Within r2SCAN, La4CuAl3 (space group No. 123) is found to have a stiffness matrix element C11 of 72.8 GPa, a stiffness matrix element C12 of 31.9 GPa, a stiffness matrix element C13 of 45.1 GPa, a stiffness matrix element C33 of 71.0 GPa, a stiffness matrix element C44 of 36.8 GPa and a stiffness matrix element C66 of 46.3 GPa.
MgV2O2F6 (space group No. 1) was studied in r2SCAN+U, where its shear elastic modulus equals 26.2 GPa, its modulus of elasticity in tension equals 63.6 GPa, its Poisson ratio equals 0.21, its mass per unit volume equals 3.01 g/cm^3, its bulk modulus (K) equals 35.9 GPa and its Ranganathan–Ostoja-Starzewski anisotropy index equals 0.99.